LaO4Y (010) surface [Cm], d_slab = 4.0 Å by EV93 -> conduction band minimum below the vacuum level 1.41 eV
Mg2SSe (110) surface [I-42d], d_slab = 6.1 Å by rSCAN -> conduction band minimum below the vacuum level 2.97 eV
Ba7OSb4 (001) surface [C2/m], d_slab = 9.7 Å by HLE16 -> conduction band minimum below the vacuum level 1.51 eV
SSe3Sn2 [Cm], nanosheet, 1L nanosheet by r2SCAN+D3(BJ) (remark: doubtful) -> conduction band minimum below the vacuum level 5.18 eV
AcOH [F-43m], (110) surface, 4.1 Å film by SCAN -> conduction band minimum below the vacuum level 0.82 eV
Ag2S3 (100) surface [Fdd2], d_slab = 12.0 Å by r2SCAN+D4 -> conduction band minimum below the vacuum level 4.40 eV
Al2InSb3 (010) surface [Imm2], d_slab = 6.7 Å by HSE03 -> conduction band minimum below the vacuum level 4.69 eV
CO3Tl2 (001) surface [C2/m], d_slab = 12.8 Å by HSE06 hybrid DFT -> conduction band minimum below the vacuum level 2.20 eV
PdPt3Se8 [R-3m], nanosheet, 1L nanosheet by rev-vdW-DF2 -> conduction band minimum below the vacuum level 4.72 eV
Ba4CaF10 (101) surface [I4/m], d_slab = 10.2 Å by DFT (PBEsol) -> conduction band minimum below the vacuum level 1.24 eV
H2HgNCl [Pmma], sheet, 2 layers by sX-LDA -> conduction band minimum below the vacuum level 6.59 eV
Al2BP3, (100) film, about 7 Å thick (on the ordered crystal's own axes), with N for the outermost P by r2SCAN meta-GGA -> conduction band minimum below the vacuum level 3.97 eV
BiSbS3 [C2/m], sheet, 1 layer by rev-vdW-DF2 -> conduction band minimum below the vacuum level 5.12 eV
t-HfO2 (100) surface, d_slab = 3.6 Å by DFT (PBEsol) -> conduction band minimum below the vacuum level 2.17 eV; vs measured: HfO2 (phase not stated): electron affinity 2.5 eV
MgPb2S5Sn2 (11-20) surface [R3m], d_slab = 4.0 Å by r2SCAN meta-GGA -> conduction band minimum below the vacuum level 2.90 eV
AgGaS4Zn2, (100) slab, t_film ≈ 11 Å, surface ∥ parent {110}_tet, O replacing the outermost S by SOGGA -> conduction band minimum below the vacuum level 4.65 eV